First-principles data

DD-RSH-CAM run on Bi3InMo2O12 (C2/c), O vacancy, site 8f at 0.1 0.04 0.72 (remark: further charges may be stable) finished: transition level (2+/0) below E_c = 1.16 eV